Calculated properties

| Compound | Space group | Case | Functional | Remark | Result |
|---|---|---|---|---|---|
| Cs<sub>2</sub>InCl<sub>5</sub> | I4mm, No. 107 | neutral chlorine vacancy (V<sub>Cl</sub>) (5-fold site), 32-atom host supercell | GGA-PBEsol | - | net spin moment of the cell 0.997 μB; largest spin moment on one atom 0.305 μB |
| Y<sub>2</sub>Ni<sub>2</sub>Sn | Immm, No. 71 | (010) slab, 11.1 Å thick layer | HSE12 | doubtful: it includes the strain energy of another functional's geometry | surface energy 1.28 J/m² |
| NbMo<sub>8</sub> | I4/mmm, No. 139 | (110) slab, 20.0 Å thick layer | LDA | - | density of states within about 0.2 eV of the Fermi level 0.694 states/eV per atom |
| Bi<sub>3</sub>SbTe<sub>6</sub> | P2<sub>1</sub>/m, No. 11 | (010) slab, 8.6 Å thick layer | BEEF-vdW | doubtful: it includes the strain energy of another functional's geometry | surface energy 0.24 J/m² |
| HgZn<sub>2</sub>O<sub>3</sub> | Fdd2, No. 43 | (010) slab, 15.3 Å thick layer | HSE | - | electron affinity 4.93 eV |
| Sc<sub>3</sub>RuPt<sub>2</sub> | - | (10-10) surface slab, slab thickness ca. 12 Å, Miller indices {211} in the underlying cubic lattice, Pd substitution at the outermost Pt positions | HSE | - | density of states within about 0.2 eV of the Fermi level 0.416 states/eV per atom |
| ScHf<sub>3</sub>Te<sub>8</sub> | C2/m, No. 12 | - | r²SCAN+D3(BJ) | - | density of states within about 0.4 eV of the Fermi level 0.254 states/eV per atom |
| HgPtCl<sub>6</sub> | C2/m, No. 12 | two-dimensional (2D) nanosheet, N = 3 layers | vdW-DF2 | - | ionization potential 6.77 eV |
| Ga<sub>4</sub>Al<sub>2</sub>P<sub>3</sub>Sb<sub>3</sub> | Cm, No. 8 | indium dopant on an aluminum site (In<sub>Al</sub>) (next to 2 P and 2 Sb), site fraction 1/6 | LDA | doubtful: it includes the strain energy of another functional's geometry | substitution energy 0.36 eV |
| LiBaBi | P6<sub>3</sub>/mmc, No. 194 | - | GGA-PBEsol | - | elastic Debye temperature 200.9 K |
| Hf<sub>10</sub>Ga<sub>6</sub>C | P-31m, No. 162 | - | r²SCAN | - | density of states within about 0.4 eV of the Fermi level 0.608 states/eV per atom |
| GeSi<sub>5</sub> | Pmn2<sub>1</sub>, No. 31 | nitrogen dopant on a germanium site (N<sub>Ge</sub>), site fraction 1/4 | MACE-MPA-0 (machine-learned potential) | - | substitution energy 0.61 eV |
| HfTaAu | P4/nmm | (100) surface, 5.1 Å film | r²SCAN+SOC | - | density of states within about 0.2 eV of the Fermi level 0.936 states/eV per atom |
| UBiTe | P4/nmm, No. 129 | (100) slab, 4.3 Å thick layer | r²SCAN | doubtful: it includes the strain energy of another functional's geometry | surface energy 0.45 J/m² |
| Sn2PtS6 | C2/m | sheet, 1 layer | HSE12s | - | electron affinity 4.64 eV |
| L12 TaRh<sub>3</sub> | - | - | r²SCAN+SOC | - | density of states within about 0.4 eV of the Fermi level 0.577 states/eV per atom |
| Y<sub>2</sub>Ir<sub>3</sub>Ga | P6<sub>3</sub>/mmc, No. 194 | (10-10) slab, 14.2 Å thick layer | r²SCAN+SOC | doubtful: it includes the strain energy of another functional's geometry | surface energy 2.04 J/m² |
| Sn<sub>3</sub>S<sub>4</sub>Se<sub>2</sub> | - | neutral selenium vacancy (V<sub>Se</sub>) in a sheet, 27-atom host supercell | HSE06@PBE | doubtful | ionization potential 6.15 eV |
| La2Ir4Sn3Ge | P-4m2 | neutral Sn vacancy (4-fold site), 30-atom cell | r²SCAN | - | density of states within about 0.4 eV of the Fermi level 0.498 states/eV per atom |
| RhPCl<sub>2</sub> | P3m1, No. 156 | two-dimensional (2D) nanosheet, 1-layer-thick film | r²SCAN+rVV10 | doubtful | ionization potential 7.41 eV |
| LaCuRhGe<sub>2</sub> | I-4m2, No. 119 | (100) slab, 8.4 Å thick layer | HSE03 | - | density of states within about 0.2 eV of the Fermi level 0.450 states/eV per atom |
| CaZnGe | P-6m2 | (11-20) surface, 8.4 Å film | vdW-DF3-opt2 | - | work function 3.83 eV |
| geikielite (MgTiO3) | R-3 | Cu substituting for Ti, 12.5% Cu | AK13 | - | net spin moment of the cell 1 μB; largest spin moment on one atom 0.449 μB |
| YIr4B4 | P42/n | S substituting for B, 1 in 16 | HSE | doubtful: it includes the strain energy of another functional's geometry | substitution energy 1.24 eV |